Computed values

crystal, space group, case, theory, remark, result
Li3Zn2Sn4, P63/mmc, r2SCAN structure, LAK + Boltzmann transport with a constant mean free path, the same calculation in r2SCAN missed its lab check, "ordinary low-field Hall coefficient R_H for B ∥ a at 295 K (negative for electrons) 11.5 ×10⁻¹⁰ m³/C; ordinary weak-field Hall coefficient at 295 K with the field along the c axis (negative for electron-like carriers) 13.7 ×10⁻¹⁰ m³/C; low-field ordinary Hall constant at 295 K, averaged over field directions (positive if hole-like) 12.2 ×10⁻¹⁰ m³/C"
3C-SiC, -, "Er on C's site, charge +3, Er relaxed off the site, like an interstitial beside a vacancy, no free-carrier scattering, 1e20 defects/cm³", PBEsol (partly with r2SCAN force constants) + T-matrix and Boltzmann transport, "the same calculation in r2SCAN missed its lab check on dopants that give free carriers; the defect's scattering is probably a little low; from a small supercell, whose images affect the defect strongly", average phonon-defect scattering rate at 2 THz 130 ns⁻¹; average phonon-defect scattering rate at 3 THz 72 ns⁻¹; average phonon-defect scattering rate at 4 THz 220 ns⁻¹; average phonon-defect scattering rate at 6 THz 110 ns⁻¹; average phonon-defect scattering rate at 8 THz 200 ns⁻¹; average phonon-defect scattering rate at 12 THz 190 ns⁻¹
gaseous SiH2F, -, name: fluorosilyl radical, ωB97M-V without VV10//ωB97X-D3(BJ), -, permanent dipole moment (PDM) 1.23 D
beta-silicon nitride, "P63/m, No. 176", "Ag interstitial (Ag(i)), N↑ − N↓ equivalent to 0 μB at q = +1 and 1 μB at q = 0", HISS, such values missed their lab check, Franck–Condon relaxation energy in charge state +1 after a vertical transition from charge state 0 0.89 eV; Huang–Rhys S of the final charge state +1 after a vertical transition at the geometry of charge state 0 12; effective phonon frequency ħΩ for charge state +1 in the +1/0 configuration coordinate diagram 67 meV; Franck–Condon relaxation energy in charge state 0 after a vertical transition from charge state +1 0.85 eV; Huang–Rhys S of the final charge state 0 after a vertical transition at the geometry of charge state +1 12; effective phonon frequency ħΩ for charge state 0 in the +1/0 configuration coordinate diagram 64 meV
[Bi(OH)(H2O)5]2+ (solvent: water), -, "pentagonal pyramidal, singlet", ωB97M-V/SMD//B3LYP-D4 with no outer waters, -, HOMO level -11.150 eV; E(LUMO) (may correspond to a diffuse state) 0.528 eV; continuum solvation energy -963.4 kJ mol⁻¹; dipole moment μ about the centre of mass 5.68 D
amorphous In-Ga-Zn-O (In:Ga:Zn = 1:3:2), -, "Ga atom (bonded to 4 O; 3.49 Å from the defect) at an O vacancy (charge 0; the missing O was bonded to 1 In, 1 Ga and 2 Zn; nearest metals Ga at 1.4 Å, Zn at 1.4 Å, In at 2.5 Å, Zn at 2.7 Å and Zn at 3.4 Å)", r²SCAN, not checked against measurements; a learned potential made the glass; with the core hole its sign may differ, "Ga 1s BE shift (initial state only) vs. mean Ga BE of the defect-free film -0.11 eV; ΔE_B(Ga 1s, initial state) with respect to the same site in the defect-free cell -0.07 eV"
gaseous Sn(SMe)4, -, name: tetrakis(methanethiolato)tin, PBE0-D3(BJ)//ωB97X-D3(BJ), not checked against measurements, IE_v 8.42 eV; adiabatic ionization potential 7.95 eV; adiabatic electron affinity EA_ad 1.18 eV; vertical detachment energy (VDE) of the anion 2.26 eV
one Zr atom on defect-free freestanding single-layer 1T-PtSe2, -, -, rev-vdW-DF2 on r2SCAN+rVV10 geometries, not checked against measurements; a trap on the path costs more to leave; this method shows no barrier at that structure, "ΔE‡ for passage through the sheet, relative to the landing site -0.02 eV"
rhodium aluminide, "Pm-3m, No. 221", "randomly placed Al vacancies, 6% of Al sites, equivalent to 2.8 per 100 total lattice sites", GGA-PBEsol, -, "r.m.s. atomic displacement √⟨u²⟩ relative to the lattice sites 0.03 Å; largest principal strain against the perfect crystal at equal volume (in any cell, uncertain by up to 2 points) 0.1 %"
the gas-phase dissociative electron attachment e⁻ + Ga(OEt)3 → Ga(OEt)2 + OEt⁻, -, -, ωB97M-V//ωB97X-D3(BJ), not checked against measurements, thermochemical threshold at 0 K 2.15 eV
Ba3Ti2O7, Fmm2, -, r2SCAN+rVV10 with PBEsol's Born charges and ε∞, "this method missed its lab check; functionals disagree over twofold along one direction; functionals disagree on how polar it is; the cell is polar, so this may be a frozen ferroelectric's response", total (electronic + ionic) dielectric constant (at 0 K) 47.5
"polar orthorhombic (Pca2_1) Hf0.5Zr0.5O2, Al on 6.25% of cation sites, compensating O vacancies on 1.56% of O sites, uncompensated O vacancies on 1.56% of O sites", -, "fully relaxed (zero stress), one Hf15Zr15Al2O62 SQS realization, single ferroelectric domain, Voigt axes 1 ∥ long lattice vector and 3 ∥ P counted from fluorite", HSE, not checked against measurements, "piezoelectric coefficient d33 -1.6 pm/V; piezoelectric coefficient d31 -5.1 pm/V; piezoelectric coefficient d32 -1.4 pm/V; piezoelectric coefficient d15 -7.1 pm/V; piezoelectric coefficient d24 10.3 pm/V; d33,f (clamped film, along c) -3.21 pm/V"